formula; space group; system; method; remark; formation energy per atom [eV/atom]; experimental value
Hf2 S1 Se1 Te2; #8; 2D sheet, layer count 1; r²SCAN+rVV10; doubtful: it includes the strain energy of another functional's geometry; -1.2; -
As1 Nb4 O16 P3; #1; -; DFT-PBEsol; -; -2.2; -
Mo1 S5 Se1 W2; #8; 2D sheet, layer count 1; DFT-PBE; doubtful: it includes the strain energy of another functional's geometry; -0.8; -
Al1 As2 In1; #156; -; MACE-MPA-0+D3(BJ) (machine-learned potential); -; -0.3; -
Al1 B3 N2 P2; #44; -; PBE+D3; doubtful: it includes the strain energy of another functional's geometry; -0.3; -
Hf2 Nb1 O16 Ta1 Ti4; #44; -; DFT-PBE; doubtful: it includes the strain energy of another functional's geometry; -3.1; -
Be4 S1 Se3 Te6 Zn6; #6; -; PET-MAD-S 1.6 (machine-learned potential); -; -0.6; -
Sn3Ge3P7N; P-6; -; DFT-PBEsol; doubtful; 0.1; -
titanium monoselenide; #62; -; DFT-r2SCAN; -; -1.3; TiSe (phase not stated): formation enthalpy = -222 kJ/mol (298.15 K, provisional value, uncertainty 42 kJ/mol, phase homogeneity range uncertain, calorimetry)
In3 S1 Se2; -; 2D sheet; PET-OMAD-S (machine-learned potential); -; -0.5; -
CuCd2ScS4; I-42m; -; DFT-PBEsol; -; -0.9; -
Ag1 Li1 Na2 O2; #15; -; MACE-MPA-0 (machine-learned potential); -; -1.1; -
Bi1 S3 Sb1; #160; 2D sheet, layer count 1; DFT (LDA); -; -0.4; -
Ag1 In4 Ni1; #97; -; DFT-PBEsol; doubtful: it includes the strain energy of another functional's geometry; 0.0; -
Mg1 O2 S3 Zn4; #44; -; DFT (LDA); doubtful: it includes the strain energy of another functional's geometry; -1.3; -
Hf2V2S3Se5; -; sheet; DFT-PBEsol; -; -1.1; -